First-principles data

- Au4Ag3Al (space group #123), Ag_{Au} (q = 0) center (13-fold site), 32-atom cell, μ_i = μ_i(pure element): optB88-vdW (remark: doubtful: it includes the strain energy of another functional's geometry) E_form 0.33 eV
- VMo4Si3 (space group #140), (1 0 1) slab, t_film = 6.4 Å: HSE06 electronic density of states near the Fermi level (within about 0.2 eV) 0.473 states/eV per atom